Calculated properties

Compound, Space group, Functional, Volume [Å³/atom]
Cd₂Al₆Te₁₁, "P1, no. 1", r2SCAN+rVV10, 32.1